DFT results

TiN(001)/m-HfO2(010)/TiN(001) stack with 7.5 extra O atoms per nm², Hf atom (bonded to 6 O at 2.02 to 2.19 Å; 2.0 Å from the defect's centre; 3.4 Å into the monoclinic HfO2(010) from the electrode's outer plane) at an O vacancy (4.1 Å into the monoclinic HfO2(010) from the electrode's outer plane) in a stack | PBEsol ΔSCF on r2SCAN geometries (remark: atoms' shifts narrowly missed their lab check; one small model of the interface; includes a wider rearrangement of the stack; atoms move off their sites; the defect has rebonded away from its first site; a lower structure may be missing; the oxide's binding energies are probably too high) | EB^F(Hf 4f, solid) − EB^V(Hf 4f, HfF4 gas) -8.55 eV
amorphous HfO2 between TaN(001) electrodes with 4.8 more O per nm², Hf atom (bonded to 6 O at 1.97 to 2.37 Å and 1 N at 2.19 Å; 2.2 Å from the defect's centre; 2.7 Å into the amorphous HfO2 from the electrode's outer plane) at an O vacancy (2.0 Å into the amorphous HfO2 from the electrode's outer plane) in a stack | LAK ΔSCF on r2SCAN geometries (remark: atoms' shifts narrowly missed their lab check; one small model of the interface; the stack has a lower, rebuilt form; includes a wider rearrangement of the stack; atoms move off their sites; a final state screened by an electron from the metal, up to 1 eV under the poorly screened one; the oxide's binding energies are probably too high) | EB^F(Hf 4f, solid) − EB^V(Hf 4f, HfF4 gas) -8.45 eV
Mo(110)-electrode/monoclinic HfO2(010)/Mo(110)-electrode structure, Hf atom (bonded to 6 O at 2.08 to 2.38 Å; 3.9 Å from the defect's centre; 2.8 Å into the monoclinic HfO2(010) from the electrode's outer plane) at H on O's site (1.8 Å into the monoclinic HfO2(010) from the electrode's outer plane) in a stack | PBEsol ΔSCF on r2SCAN geometries (remark: atoms' shifts narrowly missed their lab check; one small model of the interface; atoms move off their sites; a final state screened by an electron from the metal, up to 1 eV under the poorly screened one; the oxide's binding energies are probably too high) | EB^F(Hf 4f, solid) − EB^V(Hf 4f, HfF4 gas) -8.92 eV